First-principles data

Task: estimate the rev-vdW-DF2 result for the reaction Ni(dmap)2* → Ni(dmap)* + dmap* on Al/Ni-terminated NiAl(110) precovered with 1.2 dmap per nm² (1.64 nm² cell, dmap: 1-dimethylamino-2-propoxide) (remark: the layer has a lower arrangement that the search missed; the search may have missed a lower arrangement of the layer; DFT didn't follow the whole path).
Answer: Ni-O distance in the transition state (breaking bond) 2.06 Å, magnitude of the transition state's imaginary frequency (rigid slab) 16 cm-1, net Bader charge on the adsorbate in the transition state -1.08 e and zero-point correction to the forward barrier -0.05 eV